{"formula": "(111) surface of silicon with every outermost atom terminated by a single fluorine atom", "case": "etch step (*Si)3SiF + H2O(g) → (*Si)2SiF(OH) + *SiH (H2O breaking the Si-Si back bond), simulation cell of 1.15 nm²", "xc": "HSE06-D3(BJ)//r2SCAN+rVV10 with a ωB97M-V cluster correction", "remark": "r2SCAN+rVV10 missed its lab check on barriers", "activation barrier (from the adsorbed state) [eV]": 1.59, "transition-state energy (relative to the separated reactants) [eV]": 1.36, "reverse barrier [eV]": 1.71, "overall barrier (largest rise from any state to a later one) [eV]": 1.59}